First-principles data

crystal; system; theory; remark; isotropic ⁶⁹Ga hyperfine coupling a [MHz]; axial ⁶⁹Ga hyperfine coupling b (A∥ = a + 2b) [MHz]
GaN; Re at the Ga position, charge +2, spin 1, about C3v symmetry, nucleus: Ga with 4 N at 1.92 to 2.02 Å, 3.25 Å from the atom with the most spin, mean of 6 alike; PBEsol on HSE06 geometries; the isotropic part lacks core polarization; 47.1; 3.64